compound & symmetry & case & theory & computed band gap [eV] \\
\hline
Pt2AuAg8 & C2/m & (001) surface, 12.2 Å film & HSEsol & 0.0 \\